## orthorhombic Ti3Ru (No. 71), (010) surface, t_film = 6.7 Å
HSE06 results
electronic DOS in a window of about ±0.2 eV centered on the Fermi energy: 0.832 states/eV per atom